Compound, Space group, Theory, Log moment slope with log volume, Hydrostatic bulk modulus [GPa]
lanthanum ruthenium germanide La4RuGe, C2/c, r2SCAN, 4.77, 33.7
intermetallic SrIrPt, Imma, r2SCAN, 5.23, 146
MnAl2Ge, Cmcm, r2SCAN, 3.02, 98.9
VCuZn2, P4/mmm, r2SCAN, 2.01, 124